Compound  Symmetry  Theory  Remark  Result
NiCu2Al  I4/mmm  EAM (force field)  doubtful: it relaxed to a cell whose proportions differ from the given one's by over 8%  second-order elastic constant C44 44.72 GPa; ν (Hill average) 0.367
KRb3Pt2H4  P-4m2  LDA  -  V/N 23.3 A^3/atom